rev-vdW-DF2 predicts that Sb substituting for one Al atom at a depth of 2.1 Å in Al/Ru-terminated RuAl(110) has a h_Sb above the clean-surface top atomic plane of -2.07 Å, a distance of Sb from the ideal lattice position of 0.05 Å, a shortest d(Sb–Ru) of 2.61 Å, a shortest d(Sb–Al) of 3.05 Å, a Bader charge on Sb of 0.51 e and a max. host atom displacement of 0.11 Å.